MnRhP (space group Pnma) was studied in r2SCAN, where its calculated density equals 7.80 g/cm^3, its cohesive energy (E_coh) equals 4.77 eV/atom and its N(EF) equals 0.378 per eV per atom. CoPdCu6 (space group Fm-3m) was studied in r2SCAN, where its calculated density equals 9.43 g/cm^3, its energy above the lowest-energy combination of other phases equals 79 meV/atom, its cohesive energy (E_coh) equals 4.00 eV/atom and its N(EF) equals 0.33 per eV per atom.